First-principles data

Task: estimate the DFT-r2SCAN result for Cd5(BO3)3Cl in Cm.
Answer: elastic stiffness C44 22.7 GPa, elastic stiffness C55 31.2 GPa, elastic stiffness C66 42.1 GPa, elastic stiffness C15 15.5 GPa, elastic stiffness C25 8.9 GPa and elastic stiffness C35 5.8 GPa

Q: What does HSE06 + spin-orbit coupling give for holes in MgP2 in Cmce, orthorhombic?
A: The S (600 K, doping 1e+18 cm⁻³) is 555 uV/K, the S (600 K, doping 1e+19 cm⁻³) is 358 uV/K, the S (600 K, doping 1e+20 cm⁻³) is 178 uV/K and the S (600 K, doping 1e+21 cm⁻³) is 75 uV/K.

Task: estimate the r2SCAN+U result for InVO(PO4) in P-1, triclinic.
Answer: magnetic moment 0.00 Bohr magnetons per atom

Q: What does r2SCAN + spin-orbit coupling give for holes in Bi2SeS2 in Immm, orthorhombic (remark: The undoped crystal's own electrons and holes change the coefficient by 10 μV/K or more up to 10¹⁹ per cm³ at 600 K and up to 10²⁰ at 900 K, and the second set's often at heavier doping and lower temperature too. Those values, of which some even have their sign reversed, hang on the gap, and on giving electrons and holes the same relaxation time. r2SCAN usually makes a gap too narrow. HSE06 gives these bands a gap of 0.41 eV)?
A: The S (900 K, doping 1e+18 cm⁻³) is -57 uV/K, the S (900 K, doping 1e+19 cm⁻³) is 50 uV/K, the S (900 K, doping 1e+20 cm⁻³) is 246 uV/K and the S (900 K, doping 1e+21 cm⁻³) is 104 uV/K.